crystal & symmetry & functional & unit-cell edge length a [Å] & unit cell dimension c [Å] \\
\hline
trigonal SnGe11 & P31m & r2SCAN & 7.016 & 6.685 \\